Calculations on the band of the antisymmetric Si-Cl stretch of Cl bonded to Si (mixed with the skeletal bend at Si bonded to three Cl and O; 2 modes per cell) at the reacting site after the step Hf-O-H* + SiCl4 → Hf-O-SiCl3* + HCl (earlier: HfCl4 binds at O-H and loses Cl as HCl, then H2O replaces the grafted group's Cl with OH, releasing HCl (three times)) on α-cristobalite SiO2(101) with 4.9 single silanols per nm² (1.6 nm² cell) with r2SCAN+rVV10 (remark: the product may have lower forms) yield a bond length averaged over the stretching bonds of 2.032 angstrom, a Cartesian force constant of the bonded pair projected onto the bond axis of 15.2 eV/Å² and a weight of the assigned motion in the band of 64 %. With HSE06 on r2SCAN geometries, we obtain for a Zn atom (bonded to 4 O; to 5 O without the defect; 3.99 Å from the defect) at an O vacancy (charge 0; the missing O was bonded to 2 In, 1 Ga and 1 Zn; nearest metals Zn at 1.4 Å, In at 2.3 Å, In at 2.4 Å, Ga at 2.4 Å and Zn at 3.5 Å) in amorphous In-Ga-Zn oxide (In:Ga:Zn = 2:1:1) (remark: such values missed their lab check; a learned potential made the glass; it may ionize in a larger cell; the sign means little, as η is near 1) a QCC C_Q for Zn-67 of -25.2 MHz. With LAK on r2SCAN geometries, we obtain for an H atom (neighbours Zn at 1.82 Å (which has 3 O), In at 1.88 Å (5 O); nearest O at 2.66 and 2.69 Å) at an O vacancy holding two H (charge 0; as two H on metals; the missing O was bonded to 1 In and 3 Zn; nearest metals Zn at 1.9 Å, In at 2.0 Å, Zn at 2.1 Å, Zn at 2.9 Å and Zn at 3.1 Å) in amorphous InGaZnO4 of low density (4.75 g/cm³) (remark: such values missed their lab check, which had only other elements; a learned potential made the glass) a ²H NMR quadrupolar coupling parameter C_Q of 0.059 MHz and a quadrupole asymmetry parameter η of 0.19. With DFT-LDA, we obtain for GaN (wurtzite), In content 33.3% of cation sites (σ = 0, monodomain, single SQS configuration, Ga32In16N48) (remark: not checked against measurements) an elastic constant C11 of 306 GPa, an elastic constant C12 of 129 GPa, an elastic constant C13 of 102 GPa, an elastic constant C33 of 335 GPa and an elastic constant C44 of 76 GPa. With r2SCAN ΔSCF on r2SCAN+rVV10 geometries, we obtain for an F atom (bonded to B, and to Al of the surface; one of 2 alike) of intact adsorbed BF3 on amorphous Al2O3 with 7.2 F per nm² (coverage 0.90 per nm²) (remark: its lab check passed, but had no case like this; one small patch, and a learned potential made the glass; the surface is metastable, as it has a lower form; a bond of the surface opens) a binding energy Eb of the fluorine 1s level with respect to the vacuum level of the surface without adsorbates (calibrated to one measured line) of 693.52 eV. With rev-vdW-DF2, we obtain for Si3H8 on Si-terminated h-MoSi2(10-11) (remark: this method missed its lab check on binding energies) a ΔG_ads (harmonic approximation, 200 °C, 10 Pa) of 0.68 eV, a ΔG_ads (harmonic approximation, 300 °C, 10 Pa) of 0.92 eV and a ΔG_ads (harmonic approximation, 400 °C, 10 Pa) of 1.16 eV. Calculations on one H2 molecule in Nb2O5 glass (at one supercell's bottleneck, ringed by 5 Nb and 5 O atoms and centred 2.12 Å from the nearest atom of the empty host, with a closest H–O contact of 2.22 Å) with r2SCAN on r2SCAN+rVV10 geometries (remark: not checked against measurements; a learned potential made the glass) yield an activation energy for permeation, from the gas phase to the top of the easiest path through the glass of 0.62 eV and an ETS − E_min for diffusion (TS: highest point of the easiest path through the glass, min: lowest-energy site) of 0.68 eV. With HISS, we obtain for a vacancy of Si in 4H-SiC (space group P63mc) (on the quasi-cubic site of Si, net spin 3 μB at charge -1 and 2 μB at charge -2, in a metastable form at charge -1) (remark: such values missed their lab check) an E_rel (q = -1, from the q = -2 geometry) of 0.41 eV, a Huang–Rhys factor S for relaxation in charge state -1 from the geometry of charge state -2 of 5.9, a 1D effective phonon energy ħΩ, charge -1, -1/-2 CCD of 63 meV, an E_rel (q = -2, from the q = -1 geometry) of 0.43 eV, a Huang–Rhys factor S for relaxation in charge state -2 from the geometry of charge state -1 of 5.5 and a 1D effective phonon energy ħΩ, charge -2, -1/-2 CCD of 70 meV. Calculations on the reaction HfCpCl3 → Hf(C5H5)Cl2* + Cl* (HfCpCl3 = trichloro(cyclopentadienyl)hafnium) at a full inhibitor layer of (dimethylamino)trimethylsilane (bound by SiMe3(NMe2) → SiC5H14N* + ½ H2; 1.9 per nm²) on clean ruthenium (0001) surface (cell footprint 1.57 nm², gas pressure set to 10 Pa) with transition-state theory on optB88-vdW//r2SCAN+rVV10 (remark: not checked against measurements; from a constrained structure, not a true saddle; the inhibitors move aside, over an unknown barrier; the product can fall back, so it assumes a further step that takes 1 s; the top may be a constrained point on the way into the layer; with estimated vibrations) yield a log10(r_net / s⁻¹) per site at 150 °C, competing reactions neglected of -2.2, a log10(r_net / s⁻¹) per site at 250 °C, competing reactions neglected of -4.5 and a log10(r_net / s⁻¹) per site at 350 °C, competing reactions neglected of -6.1. Calculations on a pair of substitutional Cl and S atoms on the Cu sublattice of copper (Cu) (space group Fm-3m) (108 atoms in the defect-free supercell) with RPBE on rescaled r2SCAN geometries (remark: the same calculation in r2SCAN missed its lab check on indium's pairs in Cu and Ag; the two sharing one site, which wasn't tried, may be lower; the interaction reaches far, so further shells and periodic images may matter) yield a binding energy Eb in the most energetically favorable arrangement identified (positive values indicate attraction) of 0.418 eV. With a collision-limit estimate on ωB97M(2)//PBE0-D3(BJ), we obtain for the gas-phase reaction Ga(hfac) → Ga + hfac (hfac: hexafluoroacetylacetonato) (remark: not checked against measurements) a common logarithm of an upper bound on the high-pressure-limit rate constant in s⁻¹ at 200 °C of -32.1, a common logarithm of an upper bound on the high-pressure-limit rate constant in s⁻¹ at 300 °C of -23.4 and a common logarithm of an upper bound on the high-pressure-limit rate constant in s⁻¹ at 400 °C of -17.3. With B3LYP-D4/C-PCM, we obtain for the second intermediate in the aqueous cleavage of the Si-O bond of Si(CH=CH2)(OH)2-OSiH3 (a cluster model of a low-k film or a silane's monolayer) by H3PO4 (3 further explicit waters, etchant at 1 mol/L, associative path; at this point: adduct) an internuclear distance of the scissile Si–O bond to the leaving group of 2.006 angstrom.